Calculated properties

Ir on Sn's site in rutile SnO2 in P42/mnm (charge +1, spin 1, about D2h symmetry, nucleus: Sn with 6 O at 2.06 to 2.07 Å, 4.77 Å from the atom with the most spin, mean of 4 alike) was studied in HSE06 (remark: the isotropic part lacks core polarization), where its principal ¹¹⁹Sn hyperfine coupling constant of smallest magnitude equals 1.67 MHz, its intermediate-magnitude principal value of the ¹¹⁹Sn hyperfine tensor equals 2.33 MHz and its tin-119 hyperfine tensor eigenvalue with the largest absolute value equals 2.40 MHz.